Calculated properties

amorphous Al2O3/amorphous In3GaZn2O8 heterostructure, added F atom (bonded to 1 Ga at 1.90 Å and 1 In at 2.24 Å with an angle of 111°; 1.2 Å into the amorphous In3GaZn2O8 from the interface) at an O vacancy with added F (charge +1; 1.2 Å into the amorphous In3GaZn2O8 from the interface) in a stack / HSE06 (remark: one small model of the interface) / intrinsic-atomic-orbital (IAO) charge of F (ground state): -0.50 e
TaB2 [P6/mmm], point defect C_i, most stable site, C taken from diamond / RPBE on rescaled r2SCAN geometries (remark: not checked against measurements; the real crystal is probably full of vacancies, unlike this ideal one) / solution energy (without zero-point energy): 5.30 eV
monolayer ZrSSe on monolayer ZrSe2, S-Zr-Se from the bottom, in the stacking halfway between AbC AcB and AbC BaC, sites lettered from the bottom, anions in capitals, strained to a common lattice / rev-vdW-DF2 (remark: not checked against measurements; sensitive to the choice of valence shells) / energy relative to AbC AcB stacking: 11.94 meV per unit cell / interlayer spacing between the facing atomic planes: 3.112 Å
polar orthorhombic (Pca21) Hf0.5Zr0.5O2 with Ti on 12.5% of the cation sites, clamped to the polar phase's (001) plane at -2% biaxial strain, in its own lowest orientation, one quasi-random Hf14Zr14Ti4O64 cell / HSE06 on r2SCAN+rVV10 geometries (remark: not checked against measurements) / highest filled level relative to the polar Pca21 film's (aligned at the anions): -0.05 eV / lowest empty level relative to the polar Pca21 film's (aligned at the anions): -0.08 eV
gaseous MnCp(CO)2(PH3), name: dicarbonyl(cyclopentadienyl)(phosphine)manganese / binary-encounter-Bethe (BEB) theory on Hartree-Fock orbitals with an ωB97M-V threshold (remark: not checked against measurements; its ionization threshold is unsure) / total electron-impact ionization cross section at 8 eV: 0.108 Å² / total electron-impact ionization cross section at 10 eV: 0.608 Å² / total electron-impact ionization cross section at 12 eV: 1.47 Å² / total electron-impact ionization cross section at 15 eV: 3.02 Å² / total electron-impact ionization cross section at 20 eV: 7.19 Å² / total electron-impact ionization cross section at 30 eV: 14.4 Å²
HfO2-on-SiO2 dielectric stack on the (001) surface of silicon, O atom (bonded to 1 Si at 1.62 Å and 1 Sb at 2.01 Å with an angle of 148°; bonded to the added Sb; 0.1 Å into the amorphous SiO2 from the Si/SiO2 interface at the channel's upper face) at a Si dangling bond (backed by two Si and one O) with Sb in place of the Si (charge 0; 0.3 Å into the Si from the Si/SiO2 interface at the channel's upper face) in a stack / HSE06 ΔSCF (remark: atoms' shifts narrowly missed their lab check; one small model of the interface) / core-level O 1s binding-energy shift (relative to the mean line inside the amorphous SiO2 on the channel's upper face without the defect): -1.93 eV
beta-Si3N4 (0001) (clean surface), F atom (in C5HF6O2; bonded to C; one of 6 alike) of reacted hexafluoroacetylacetone (enol) (split into C5HF6O2 (on N and Si) and H (on N)), coverage 0.67 per nm² / r2SCAN ΔSCF on r2SCAN+rVV10 geometries (remark: not checked against measurements; the surface is metastable, as it has a lower form; other products may be lower) / core-level F 1s binding-energy shift (relative to F bonded to C in gaseous Hhfac, a mean over 6 such atoms): -1.41 eV / initial-state part of the F 1s shift (relative to F bonded to C in gaseous Hhfac, a mean over 6 such atoms): -0.33 eV / final-state (screening) part of the F 1s shift (relative to F bonded to C in gaseous Hhfac, a mean over 6 such atoms): -1.08 eV
polar orthorhombic (Pca21) Hf0.5Zr0.5O2 with Sr on 3.12% of the cation sites and compensating vacancies on 1.56% of the O sites, clamped to the polar phase's (111) plane at -3% biaxial strain, in its own lowest orientation, one quasi-random Zr16Hf15SrO63 cell / LDA (remark: not checked against measurements) / energy relative to the polar Pca21 film: -0.2 meV per formula unit
Ni2Al3 [P-3m1], vacancy-mediated migration of platinum, on Ni's site, paired with a vacancy of Ni / PBEsol on r2SCAN geometries (remark: not checked against measurements) / solute-vacancy binding energy (positive if they attract): 0.09 eV
Ge, In_Ge-F_i associate, at the measured lattice, charge 0, C1 but nearly Cs symmetry, local vibrational mode: the highest of 2, mainly a stretch of Ge-F / PBEsol (remark: the cell may be too small) / harmonic wavenumber (64-site cell, one k-point): 496 cm-1
Mg-for-Ga substitution near the interface of pseudomorphic Al0.25Ga0.75N on GaN(0001), 3.7 Å into the GaN from interface 1, the Ga face, (0001), of GaN against Al0.25Ga0.75N / HSE06 (remark: one site in one model; shallow levels aren't counted) / stable charge with the Fermi level at the VBM of GaN: 0.00 e / stable charge with the Fermi level at the CBM of GaN: -1 e
interstitial oxygen near the interface between amorphous Al2O3 and bixbyite In2O3(001), 0.0 Å into the amorphous Al2O3 from interface 2, bonded to 1 Al + 1 In + 1 O at charge +2, bonded to 4 In at charge -2 / HSE06 (remark: one site in one model; a metastable level; the defect moves or rebonds away from this site; its depth differs with its charge; this method missed its lab check) / vertical level above valence band of bixbyite In2O3 (charge -1 to -2): 3.72 eV / relaxation energy after the vertical transition (charge -1 to -2): 1.56 eV / mass-weighted displacement ΔQ between the charge states (-1/-2): 3.9 amu^½ Å
gas-phase dissociation Co(NH2)(iPr-amd) → Co(NH2) + iPr-amd, iPr-amd: N,N'-diisopropylacetamidinato / ωB97M-V//ωB97X-D3(BJ) (remark: not checked against measurements; spin-contaminated) / bond dissociation energy at 0 K: 3.93 eV
orthorhombic Pca2_1 ZrO2:Ca (3.12% of cation sites) with compensating vacancies on 1.56% and additional uncompensated vacancies on 3.12% of the O sites, stress-free, one quasi-random Zr31CaO61 cell, uniform polarization reversal with oxygen crossing the cation planes, through Pbcm / LDA (remark: not checked against measurements) / switching barrier: 118.0 meV per formula unit / energy of the reversed state relative to the start, with the dopants left in place: 11.5 meV per formula unit / spontaneous polarization (half the charge switched along c): 64.9 μC/cm²
C [Fd-3m], Ge on C's site next to interstitial C, in its lowest form at each charge / r2SCAN / relaxation volume (charge -1, Fermi level at the valence band top): 21.6 Å³ / relaxation volume (charge -1, Fermi level at the conduction band bottom): 20.8 Å³ / slope of the formation energy with tensile biaxial strain in the (001) plane (charge -1, Fermi level at the valence band top, minimum over orientations): -1300 meV/% / slope of the formation energy with tensile biaxial strain in the (001) plane (charge -1, Fermi level at the valence band top, maximum over orientations): -657 meV/% / slope of the formation energy with tensile strain under uniaxial stress along [110] (charge -1, Fermi level at the valence band top, minimum over orientations): -702 meV/% / slope of the formation energy with tensile strain under uniaxial stress along [110] (charge -1, Fermi level at the valence band top, maximum over orientations): -272 meV/%
amorphous In-Ga-Zn-O (In:Ga:Zn = 4:1:1), In atom (neighbours O at 2.09, 2.10, 2.20 and 2.25 Å; H at 1.75 Å; nearest metal In at 3.18 Å; 1.75 Å from the defect) at an O vacancy holding one H (charge -1; as H on metal; the missing O was bonded to 4 In; nearest metals In at 1.6 Å, In at 2.0 Å, In at 2.3 Å, In at 2.7 Å and In at 3.8 Å) / r2SCAN (remark: not checked against measurements; a learned potential made the glass; it may ionize in a larger cell; metals trap two of the electrons, and in HSE06 such forms are almost never as stable as charge +1; without the cell's charged background, about 0.2 eV higher per unit of positive charge; with the core hole its sign may differ) / initial-state In 1s binding-energy shift (relative to its element's mean in the defect-free film): 0.22 eV / initial-state In 1s binding-energy shift (relative to the same atom without the defect): -0.01 eV
regular near-interface Si–Si bond in SiO2/Si0.75Ge0.25(001) (Si0.75Ge0.25 pseudomorphic to Si), 1.5 Å into the Si0.75Ge0.25 from interface 1, total charge 0, reaction: Si-Si + H2 → Si-H + H-Si / HISS + transition-state theory with a kT/h prefactor (remark: one path at one site in one model; not checked against measurements) / log10 of the zero-point-corrected forward rate per second (at 125 °C): -1.7 / log10 of the zero-point-corrected forward rate per second (at 400 °C): 4.5 / log10 of the zero-point-corrected reverse rate per second (at 125 °C): -5.9 / log10 of the zero-point-corrected reverse rate per second (at 400 °C): 2.0
theta-Al2O3, N_O-V_Al associate, charge 0, spin 1, on the Al site with 4 O at a mean 1.77 Å and the O site with 3 Al at a mean 1.83 Å, about Cs symmetry, nucleus: O with 1 N at 1.27 Å and 2 Al at 1.94 to 1.95 Å, 1.27 Å from the atom with the most spin / r2SCAN on HSE06 geometries / quadrupole coupling eQVzz/h of ¹⁷O: -8.44 MHz / net spin on the atom (in its Voronoi cell): 0.344 electrons
4H-SiC [P63mc], S_C-N_i associate, on the hexagonal site of C, net spin 1 μB at charge 0 and 0 μB at charge -1, in a metastable form at charge 0 / HSE06 (remark: one charge is never the lowest (negative U); such values missed their lab check) / relaxation energy (charge 0, from the geometry of charge -1): 0.54 eV / Huang Rhys factor (charge 0, from the geometry of charge -1): 8.9 / effective phonon energy (charge 0, along the 0/-1 configuration coordinate): 55 meV / relaxation energy (charge -1, from the geometry of charge 0): 0.68 eV / Huang Rhys factor (charge -1, from the geometry of charge 0): 10 / effective phonon energy (charge -1, along the 0/-1 configuration coordinate): 62 meV
rutile GeO2 [P42/mnm], S on O's site next to a vacancy of O, in the lowest form on its migration path / r2SCAN (remark: a rival form or path lies close; not checked against measurements) / relaxation volume (charge 0): 9.0 Å³
AlN, point defect W_Al, charge -1, spin 2, about Cs symmetry, nucleus: N with 3 Al at 1.85 to 1.87 Å and 1 W at 2.09 Å, 2.09 Å from the atom with the most spin / r2SCAN on HSE06 geometries (remark: sensitive to the k-mesh; in a test radical the isotropic part was over 25% off the all-electron value) / isotropic ¹⁴N hyperfine coupling a: 1.57 MHz / axial ¹⁴N hyperfine coupling b (A∥ = a + 2b): -0.81 MHz
amorphous In-Ga-Zn-O (In:Ga:Zn = 5:1:6), O atom (bonded to 2 In, 1 Ga and 1 Zn; 2.88 Å from the defect) at an O vacancy holding one H (charge +1; as H on metal; the missing O was bonded to 3 In; nearest metals In at 2.1 Å, In at 2.3 Å, In at 2.5 Å, Zn at 3.4 Å and In at 3.5 Å) / r2SCAN (remark: such values missed their lab check; a learned potential made the glass) / quadrupole coupling C_Q of ¹⁷O: 3.65 MHz / field-gradient asymmetry η: 0.82
the reaction SiH3N(CH3)2* → N(CH3)2* + SiH3* on Si-terminated PtSi(011) (axes b < a < c) precovered with 3.8 CH2CHCH2 per nm², 1.58 nm² cell / RPBE//rev-vdW-DF2 (remark: any barrier to entering the layer is left out) / energy of the transition state relative to the gas-phase reactant: 1.57 eV
6-atom magnesium nucleus on the surface of monolayer MoTe2, lowest form found, unreacted with the surface / rev-vdW-DF2 (remark: the same calculation in r2SCAN+rVV10 missed its lab check) / binding energy per atom against isolated adatoms (positive if bound): 0.32 eV / energy to detach one atom as an isolated adatom: 0.32 eV / energy per atom relative to the bulk metal: 0.76 eV / binding energy per atom against free atoms (positive if bound): 0.61 eV / energy to split into adsorbed clusters of 4 and 2 atoms: 0.58 eV / energy to split into adsorbed clusters of 3 and 3 atoms: 0.41 eV
reaction MoH2Cp2* + H* → MoH2(Cp)* + CpH* on Mo(110) precovered with 4.6 H per nm², 1.75 nm² cell / rev-vdW-DF2 (remark: the barrier may be too low, as DFT didn't follow the whole path; DFT didn't follow the whole path) / zero-point correction to the forward barrier: 0.10 eV
amorphous Al2O3/amorphous InGa3Zn2O8 heterostructure, interstitial O (charge -2; 6.5 Å into the amorphous InGa3Zn2O8 from the interface; nearest its centre are O at 0.0 Å, Ga at 1.9 Å and Zn at 2.0 Å) in a stack / PBEsol on HSE06 geometries (remark: atoms' shifts narrowly missed their lab check; one small model of the interface; includes a wider rearrangement of the stack; atoms move off their sites) / initial-state Ga 2p binding-energy shift caused by the defect (one atom 1.9 Å from the defect's centre): -0.35 eV / initial-state Zn 2p binding-energy shift caused by the defect (one atom 2.0 Å from the defect's centre): -0.36 eV / initial-state In 3d binding-energy shift caused by the defect (one atom 2.2 Å from the defect's centre): -0.41 eV / initial-state In 3d binding-energy shift caused by the defect (one atom 2.3 Å from the defect's centre): -0.30 eV / initial-state O 1s binding-energy shift caused by the defect (one atom 2.7 Å from the defect's centre): -0.37 eV / initial-state O 1s binding-energy shift caused by the defect (one atom 2.9 Å from the defect's centre): -0.43 eV
amorphous In-Ga oxide (In:Ga = 2:1), O atom (bonded to 4 In; 3.11 Å from the defect) at an O vacancy holding one H (charge -1; as H on metal; the missing O was bonded to 1 In and 2 Ga; nearest metals In at 1.7 Å, Ga at 1.9 Å, Ga at 2.4 Å, In at 3.2 Å and Ga at 3.4 Å) / r2SCAN (remark: such values missed their lab check; a learned potential made the glass; it may ionize in a larger cell; metals trap two of the electrons, and in HSE06 such forms are almost never as stable as charge +1) / quadrupole coupling C_Q of ¹⁷O: -0.94 MHz / field-gradient asymmetry η: 0.57
amorphous Ga-Zn oxide (Ga:Zn = 5:1), Zn atom (bonded to 4 O at 1.97 to 2.06 Å), defect-free, quenched sample 3 / r2SCAN with semicore states (remark: such values missed their lab check; a learned potential made the glass) / quadrupole coupling C_Q of ⁶⁷Zn: -18.9 MHz
pristine palladium (111) substrate, adsorbed atomic H, coverage 0.95 per nm² / r2SCAN on r2SCAN+rVV10 geometries / work function with the adsorbate: 5.30 eV
Sr-substituted Pbca Hf0.5Zr0.5O2 (antipolar orthorhombic), Sr/(all cations) = 6.25%, compensating O vacancy site fraction = 3.12%, clamped to the polar phase's (111) plane at -2% biaxial strain, in its own lowest orientation, one quasi-random Hf15Zr15Sr2O62 cell / LDA (remark: not checked against measurements) / shortest edge of the pseudocubic cell: 4.952 Å / middle edge of the pseudocubic cell: 5.042 Å / longest edge of the pseudocubic cell: 5.185 Å
orthorhombic Sb2Se3 [Pnma], point defect Ca_Sb, on the 4c site with 6 Se neighbours at a mean 2.95 Å / r2SCAN+rVV10 / Bader charge of the Ca atom (defect charge +1): 1.50 e / Bader charge of the Ca atom (defect charge -1): 1.50 e
gas-phase reaction [CaMe2]2 → 2 CaMe2 / PBE0-D3(BJ) (remark: not checked against measurements) / reaction entropy at 298 K and 1 bar: 194 J/(mol K)